Crystal  Space group  Case  Functional  Calculated energy band gap [eV]
PdS2I6  P-1  -  r2SCAN+rVV10  0.79
CaIn2Sb  P4/mmm  at 4.5 GPa  AM05  0.00